First-principles data

| Formula | Space group | System | Theory | Remark | Result |
|---|---|---|---|---|---|
| reaction Ta(NH3)Cp(CO)4* → TaCp(CO)4* + NH3* on N-terminated ε-TaN(10-11) | - | - | optB88-vdW//rev-vdW-DF2 | the same calculation in rev-vdW-DF2 missed its lab check | barrier height from the adsorbed reactant to the transition state 0.74 eV |
| gallium(III) antimonide (GaSb) | - | substitutional Pt on the Ga site (PtGa), using elemental reference phases for the atomic chemical potentials | DFT-HSE06 | an unsure finite-size correction; a hybrid suits this metal reservoir poorly; not checked against measurements | formation energy for EF in the middle of the band gap 0.93 eV; most stable charge state with the Fermi level at midgap -1 e; defect formation energy of the 0 charge state for EF at the valence band edge 1.04 eV; defect formation energy of the -1 charge state for EF at the valence band edge 1.37 eV; defect formation energy of the -2 charge state for EF at the valence band edge 2.09 eV |
| rhombohedral BaTiO3 | R3m | interstitial P | G₀W₀@r2SCAN + r2SCAN relaxation energies | a lower state may be missing; an unsure finite-size correction; the host's gap is unsure; not converged with the cell's size; not checked against measurements | transition level (5+/3+) above Ev 1.39 eV |
| monoclinic zirconium oxide | - | substitutional Ag on the Zr site (AgZr), charge +2, spin 1/2, about C1 symmetry, nucleus: O with 1 Ag at 2.06 Å and 3 Zr at 2.19 to 2.38 Å, 2.72 Å from the atom with the most spin | DFT-HSE06 | a lower, rearranged state exists | isotropic hyperfine parameter a for ¹⁷O -5.92 MHz; anisotropic ¹⁷O hyperfine coupling constant b (A∥ = a + 2b) -5.62 MHz; electric quadrupole interaction constant eQV_zz/h of O-17 -7.98 MHz; asymmetry parameter η 0.17; site spin magnetisation (Voronoi-cell integration) 0.038 electrons; atomic s spin population ρs (PAW sphere) 0.001 electrons |
| GaSb (F-43m) with Se on 3.12% of the Sb sites (5.5×10²⁰ cm⁻³) | - | periodic array of neutral dopants, at the undoped r2SCAN+rVV10 lattice, no spin-orbit coupling | DFT-r2SCAN | the same calculation in HSE06 missed its lab check; the sampled k-points may miss some valleys | optical band gap widening (undoped host, same electron concentration, jellium background) 0.587 eV; electron optical mass in the jellium-doped pure host at equal carrier density 0.170 mₑ; unscreened plasma frequency of the undoped host with the same number of electrons in a jellium background 2.11 eV |
| Ga2O3 in the amorphous phase | - | O atom (bonded to 4 Ga; 3.90 Å from the defect) at an O vacancy (charge +2; the missing O was bonded to 4 Ga; nearest metals Ga at 2.1 Å, Ga at 2.2 Å, Ga at 2.3 Å, Ga at 2.5 Å and Ga at 3.4 Å) | LAK on r2SCAN geometries | such values missed their lab check; a learned potential made the glass | nuclear quadrupole coupling constant C_Q of ¹⁷O 3.38 MHz |
| cyclo[C(CH2CH3)(SiI)CHCHCHCH] adsorbed on Co/Si-terminated CoSi2(110) | - | - | optB88-vdW//rev-vdW-DF2 | the same calculation in rev-vdW-DF2 missed its lab check | reaction energy of formation from gaseous CH4, SiH4, HI and H2 4.55 eV |
| dangling bond on Si bonded to two C and one O, near the interface between SiO2 and the underlying 3C-SiC(001) | - | 0.8 Å into the 3C-SiC from interface 1 | DFT-HSE06 | one site in one model | total spin magnetic moment (q = -1) 0.00 μ_B; distance from the Si atom to its nearest bonded neighbor, O, in the -1 charge state 1.679 Å; IAO-based partial atomic charge on Si at total charge -1 0.77 e |
| wurtzite GaN | P63mc | Cd on Ga's site next to Fe on Ga's site, charge -1, spin 5/2, about Cs symmetry, nucleus: Ga with 4 N at 1.90 to 1.96 Å, 3.2 Å from the atom with the most spin, mean of 2 alike | DFT-HSE06 | the isotropic part lacks core polarization | isotropic hyperfine parameter a(⁶⁹Ga) 8.94 MHz; Ga-69 dipolar hyperfine constant A_dip (A∥ = A_iso + 2A_dip) 1.40 MHz |
| gaseous GeCl3(Me-amd) | - | name: trichloro(N,N'-dimethylacetamidinato)germane | G0W0@ωB97X-D3(BJ)//ωB97X-D3(BJ) | - | ionization energy of occupied level 7, counted from the highest, degenerate levels grouped 11.7 eV; ionization energy of occupied level 8, counted from the highest, degenerate levels grouped 11.7 eV; ionization energy of occupied level 9, counted from the highest, degenerate levels grouped 12.5 eV; ionization energy of occupied level 10, counted from the highest, degenerate levels grouped 12.9 eV; ionization energy of occupied level 11, counted from the highest, degenerate levels grouped 13.5 eV; ionization energy of occupied level 12, counted from the highest, degenerate levels grouped 13.7 eV |
| the aqueous reaction H2O2 + Zn(OH)(TeH)(H2O)2 → H2O + Zn(OH)(OTeH)(H2O)2 | - | undissociated molecules at 1 mol/L in pure water, no explicit solvent | r2SCAN-D4/SMD//B3LYP-D4 | checked against only a few measurements | G(products) − G(reactants) at 25 °C -186.2 kJ/mol |
| polar orthorhombic (Pca21) HfO2 with Ho on 18.8% of the cation sites and compensating vacancies on 4.69% of the O sites | - | unstressed, disorder represented by a single Hf26Ho6O61 quasirandom cell | DFT-HSE06 | not checked against measurements; the polar phase is strongly distorted | K_VRH 203 GPa; Hill shear modulus, GH 90 GPa |
| the reaction SiH2Cl2* → SiH2Cl* + Cl* on Si-terminated IrSi(011) (axes b < a < c) precovered with 7.6 Si per nm² | - | 1.57 nm² cell | optB88-vdW//rev-vdW-DF2 | not checked against measurements; the surface itself rearranges | reaction energy E_rxn, non-interacting separate adsorbates -0.95 eV |
| α-beryllium monoxide | - | Ti interstitial (Ti_i) | DFT-HSE06 | a lower state may be missing; less sure for a partly filled d or f shell; the host's gap may be too narrow; the guest may have taken a host atom's site; this method missed its lab check | transition level (4+/3+) above Ev 2.12 eV; transition level (4+/3+) below Ec 7.44 eV; triple donor level (3+/2+) above Ev 3.62 eV; triple donor level (3+/2+) below Ec 5.95 eV; transition level (0/3−) above Ev 7.99 eV; transition level (0/3−) below Ec 1.57 eV |
| the first transition state in the aqueous cleavage of the Si-H bond of SiH(SiH3)(OH)-H (a cluster model of silicon) by water | - | 3 further explicit waters, in pure water, associative path; at this point: Si-O forms and 2 H transfers | B3LYP-D4/C-PCM | - | Si–H(leaving group) distance 1.564 Å; imaginary-mode frequency νi (magnitude) 732 cm^-1; incipient Si–O bond length 1.855 Å; angle between the incoming and leaving groups at the reaction center 174 ° |
| amorphous In-Ga-Zn oxide (In:Ga:Zn = 1:3:2) | - | O atom (bonded to 2 Ga and 1 Zn; 3.24 Å from the defect) at interstitial H (charge +1; as a hydroxyl; nearest metals Zn at 2.2 Å, Zn at 2.4 Å, In at 2.6 Å, Zn at 2.6 Å and Ga at 2.9 Å) | HSE06 on r2SCAN geometries | such values missed their lab check; a learned potential made the glass | nuclear quadrupole coupling constant C_Q of ¹⁷O 5.21 MHz |
| bulkward diffusion of H at C54-phase TiSi2(131) (Si/Ti termination) | - | axes a < b < c, 1.4 H atoms/nm², from its most stable site up to 2.15 Å deep to that 2.15 to 4.3 Å deep, no tunneling | r2SCAN+rVV10 + harmonic transition-state theory on rescaled rev-vdW-DF2 geometries and vibrations | not checked against measurements | log₁₀[k(200 °C)/s⁻¹] 9.4; log₁₀[k(300 °C)/s⁻¹] 10.1; log₁₀[k(400 °C)/s⁻¹] 10.6 |
| HfSiO4 | I41/amd | Fe on Hf's site, charge -2, spin 2, about D2d symmetry, nucleus: Si with 4 O at 1.60 to 1.64 Å, 2.99 Å from the atom with the most spin, mean of 2 alike | DFT-HSE06 | the isotropic part lacks core polarization | weakest principal silicon-29 hyperfine coupling 0.77 MHz; middle principal silicon-29 HFC value by magnitude -0.81 MHz; largest-magnitude principal component of A(²⁹Si) 0.98 MHz |
| β-Si3N4(0001) with 6.0 NH2 and 6.0 NH per nm² | - | band of the antisymmetric N-H stretch of weakly hydrogen-bonded NH2 bonded to Hf and Si (the higher in wavenumber of 2 such; one mode per cell) at the reacting site before the step N-HfCl(NH2)2* + NH3 → N-Hf(NH2)3* + HCl (earlier: HfCl4 binds at N-H and loses Cl as HCl, then NH3 replaces the grafted group's Cl with NH2, releasing HCl (twice)), 1.5 nm² cell | r2SCAN+rVV10 | such values missed their lab check in r2SCAN+rVV10; rough for a hydrogen-bonded group | anharmonic wavenumber estimated from a Morse potential 3438 cm^-1 |
| zircon-type ZrSiO4 | - | defect pair of a missing O atom and the H interstitial (v_O–H_i), charge -2, spin 1/2, about C1 symmetry, nucleus: Zr with 1 H at 2.02 Å and 7 O at 2.11 to 2.33 Å, 3.15 Å from the atom with the most spin | DFT-HSE06 | hardly checked against measurements for such a metal; much of the isotropic part may be the PAW potential's error; the isotropic part is numerically unsure by about 3 MHz; the orbital term is left out, and may be large; the isotropic part lacks core polarization | ⁹¹Zr isotropic hyperfine coupling constant -12.9 MHz |
| InF3(01-12) | - | reaction In(CH3CN)* + CH3CN(g) → In(CH3CN)2* at a top In atom (originally bonded to 6 F), surface area of 1.17 nm² per cell | HSE06-D3(BJ)//r2SCAN+rVV10 | not checked against measurements; a state may be metastable | ΔE_uptake of the ligand 0.01 eV |
| free-standing (001) slab of monoclinic (P21/c) ZrO2 with 6 cation layers | - | 2×1 lateral cell (54 Å²), no adsorbates, 1 substitutional Ce at Zr sites, dopants in the subsurface cation layer | r2SCAN+rVV10 | not checked against measurements; the k-mesh can miss a band edge | ionisation energy I for the face near the dopant sites 8.14 eV; ionization energy I of the face farther from the dopants 8.06 eV; EEA at the dopant-side face 6.15 eV; depth of the conduction band minimum below the vacuum level of the far face 6.07 eV; computed energy gap (counting any surface states) 1.99 eV |
| silicon carbodiimide nitride (Si2CN4) | No. 41 | Ru interstitial (Ru_i) | DD-RSH-CAM | a lower state may be missing; less sure for a partly filled d or f shell; this method missed its lab check | double donor level (2+/+) above Ev 2.61 eV; double donor level (2+/+) below Ec 4.85 eV; donor level (+/0) above Ev 4.10 eV; donor level (+/0) below Ec 3.36 eV; acceptor level (0/−) above Ev 4.61 eV; acceptor level (0/−) below Ec 2.85 eV |
| molybdenum monophosphide (MoP) | No. 187 | WC-type, uniaxial tension along [0001], other stress components relaxed | DFT-PBEsol | - | true stress in tension at 15% strain 31.6 GPa |
| Ta_i in CDO (SiCOH), CH3/Si = 2/3 | - | q = +1, midgap Fermi level, mean over the most stable site in each supercell | PBEsol on r2SCAN geometries | not checked against measurements; the glass is a bond-switching model | E_sol (ref. bulk Ta) 3.94 eV; insertion energy relative to an isolated Ta atom -4.99 eV |
| amorphous gallium zinc oxide with an atomic Ga:Zn ratio of 5:1 | - | O atom (neighbours Ga at 1.85 Å (which has 4 O), Ga at 1.87 Å (4 O), Zn at 2.00 Å (4 O); 2.5 Å from the defect) at an O vacancy holding one H (charge +1; as H on metal; the missing O was bonded to 2 Ga and 1 Zn; nearest metals Ga at 1.7 Å, Zn at 2.0 Å, Ga at 2.5 Å, Ga at 2.8 Å and Ga at 3.2 Å) | DFT-r2SCAN | not checked against measurements; a learned potential made the glass; without the cell's charged background, about 0.2 eV higher per unit of positive charge; with the core hole its sign may differ | O 1s binding energy shift in the initial-state approximation, relative to the O mean in the pristine film 0.50 eV; initial-state contribution to the O 1s binding energy shift, referenced to the same atom with no defect present 0.50 eV |
| amorphous InGaZnO_x (In/Ga/Zn molar ratio 1/1/4) | - | Zn atom (bonded to 4 O at 1.90 to 2.13 Å), defect-free, melt-quenched sample 5 | r2SCAN with semicore states | such values missed their lab check; a learned potential made the glass | ⁶⁷Zn quadrupole coupling C_Q (eQV_zz/h) 47.7 MHz |
| RuTi intermetallic | No. 221 | substitutional Ta on the Ti site (TaTi) | DFT-r2SCAN | not checked against measurements | solution energy of Ta relative to bulk Ta and bulk Ti 0.66 eV |
| clean Mo(110) surface | - | surface Mo atom (bonded to 10 Mo, and to Se of the adsorbate; 0.1 Å above the adsorbate-free surface's top heavy atom; one of 2 alike) beside intact adsorbed H2Se, surface coverage 0.89 nm⁻² | r2SCAN ΔSCF on r2SCAN+rVV10 geometries | its lab check passed, but had no case like this; at best metastable, as a reacted form is lower | EB(Mo 3d5/2) (EF = 0, calibrated to one experimental line) 227.71 eV; Mo 3d5/2 BE shift from the substrate signal -0.18 eV; Mo 3d5/2 XPS shift due to initial-state effects, measured from the substrate's own peak -0.06 eV; Mo 3d5/2 final-state shift vs. the substrate line -0.12 eV |
| amorphous InGaZnO_x (In/Ga/Zn molar ratio 3/2/1) | - | O atom (of a hydroxyl; neighbours Ga at 2.04 Å (which has 5 O), Zn at 2.19 Å (5 O), In at 2.21 Å (7 O); H at 0.974 Å; 0.97 Å from the defect) at interstitial H (charge +1; as a hydroxyl; nearest metals Zn at 2.3 Å, Ga at 2.4 Å, In at 2.6 Å, Ga at 3.0 Å and In at 3.0 Å) | HSE06 ΔSCF on r2SCAN geometries | a learned potential made the glass; without the cell's charged background, about 0.2 eV higher per unit of positive charge | core-electron binding energy shift ΔCEBE of O 1s from the O mean in the defect-free film 1.54 eV |
| reaction Ru(C6H6)(chd)* + O* → Ru(cyclo[CCHCHCHCHCH])(chd)* + OH* on Ru(10-15) precovered with 5.9 O per nm² | - | 1.69 nm² cell, chd: 1,3-cyclohexadiene | rev-vdW-DF2 | the layer rearranges into a higher form than its reference, and a lower one may exist; the search may have missed a lower arrangement of the layer | length of the breaking C-H bond in the transition state 1.41 Å; H-O bond length in the transition state (forming bond) 1.28 Å; abs(ν_imag) at the TS, rigid slab 1617 cm^-1; Bader charge on the adsorbate in the transition state (net) -0.69 e; ZPVE correction to the forward barrier height -0.16 eV |
| wet-chemical scission of the zirconium silicate model compound SiF3–OZr(OH)3 at its Si–O linkage by F⁻ in aqueous medium | - | extra explicit waters: 3, etchant: 1 M, mechanism: associative | B3LYP-D4/C-PCM | this method missed its lab check; the metal has fewer neighbors than in many solids, so may react far more easily than its film; the metal may hold too few waters; forms with a further bridge, which can be much lower, were left out | ΔG at 25 °C from the lower to the upper of the two points defining the ωB97M-V barrier 41.7 kJ/mol |